Simulation summary

MoCrCN (P3m1, #156), biaxially strained by -1% in the (0001) plane / DFT-PBEsol / magnetic moment per atom 0.19 μB per atom
Fe3CoPdNi (Cm), +1.2% uniaxial strain along [001] / DFT-PBEsol / magnetic moment per atom 1.73 μB per atom
AlFeBi2O6 (R3, #146), biaxially strained by +1.5% in the (0001) plane / DFT (LDA) / magnetic moment per atom 0.50 μB per atom
FeAl (Pm-3m), +2% uniaxial strain along [001] / DFT-PBE / magnetic moment per atom 0.37 μB per atom
Fe4Se3Te (Pmm2, #25), biaxially strained by +2% in the (001) plane / DFT-PBEsol / magnetic moment per atom 0.95 μB per atom
Ni4Zr2Sc2Si7 (I4/mmm, #139) / DFT-PBE / magnetic moment per atom 0.00 μB per atom
Cr3Fe3Ge2 (Amm2) / DFT-PBE / magnetic moment per atom 0.76 μB per atom
MnTe (P6_3/mmc, #194), biaxially strained by -1.5% in the (0001) plane / DFT-PBE / magnetic moment per atom 0.00 μB per atom